Calculated properties

r2SCAN+rVV10 run on AlN(0001) with θ(NH₂) = 0.75 and θ(NH₃) = 0.25 per top-layer Al atom, reaction N-H* + MoF6 → N-MoF5* + HF, simulation cell cross-section 1.00 nm² (remark: other bonds change too; the polar slab has an unscreened field) finished: Mo–N bond length of the newly formed bond in the product = 1.79 Å